Simulation summary

Calculations on V_Si× (site 3 of 3) in Si6C5Ge (P31m) (36-atom cell, from the pure elements) with DFT (PBE) yield a formation enthalpy of 2.67 eV.